Computed values

[r2SCAN+rVV10] P42/nmc tetragonal HfO2 containing 3.12% silicon and 3.12% cerium on the metal sites, relaxed lattice parameters and positions (zero stress), one Hf30SiCeO64 SQS, no configurational averaging (remark: the tetragonal cell is distorted, and is tetragonal only on average): average Born effective charge of Si = 3.83 e, average Born effective charge of Hf = 5.22 e, average Born effective charge of Ce = 5.29 e, average Born effective charge of O = -2.59 e